Calculated properties

magnesium dicarbide [P42/mnm, no. 136] by rVV10 → calculated largest energy gap near the Fermi level 2.627 eV, calculated gap between the highest occupied and lowest unoccupied levels 2.627 eV
PtPd4Cu4 (001) [I4/mmm, no. 139], 3.7 Å thick layer by DFT-HSE06 → density of states N(E) averaged over approximately EF ± 0.2 eV 0.560 states/eV per atom
LiLa2FeO6 [R-3, no. 148], Lu atom occupying a La lattice site, sublattice concentration 1/8 by DFT-r2SCAN (remark: not the ground state) → substitution energy 0.84 eV
ZrGa2Al [I-4m2, no. 119], neutral Zr antisite on the Al site, 36-atom supercell, elemental reference states by MACE-MPA-0 (machine-learned potential) → ΔEf 0.68 eV
Sr2VNbO6 [C2/m, no. 12], Lu atom occupying a Sr lattice site, sublattice concentration 1/6 by TM → density of states N(E) averaged over approximately EF ± 0.4 eV 0.264 states/eV per atom, spin polarization around the Fermi energy 69.25 %, total spin magnetic moment of the cell 6.978 μB, largest on-site spin moment 1.841 μB
YCuS2 [P3m1, no. 156] by vdW-DF-cx → average electron effective mass 0.71 m_0
MgCd3Zn2O6 [Cm, no. 8], Al atom occupying a Zn lattice site (site 1 of 2), sublattice concentration 1/4 by DFT-PBEsol → calculated largest energy gap near the Fermi level 0.251 eV, calculated gap between the highest occupied and lowest unoccupied levels 0.000 eV
TaCo2 [Fd-3m], Re substituting for Ta, 1 in 8 by DFT-PBEsol → a-axis length 6.624 angstrom, average distance from the dopant site to its 16 nearest neighbors 2.751 angstrom, volumetric strain based on volume per atom -0.873 %
VWPt6 [P-6m2] by DFT-r2SCAN → density of states N(E) averaged over approximately EF ± 0.4 eV 0.776 states/eV per atom
Y3Pt2AuZn3 [P-62m], (10-10) surface, 12.6 Å film by DFT-PBEsol → WF 3.42 eV
B2 PdAl [Pm-3m, no. 221] by LAK → calculated electronic band gap 0.00 eV
CsMnBiCl6 [P312], (11-20) surface, 10.2 Å film by DFT-r2SCAN → ionization energy 6.12 eV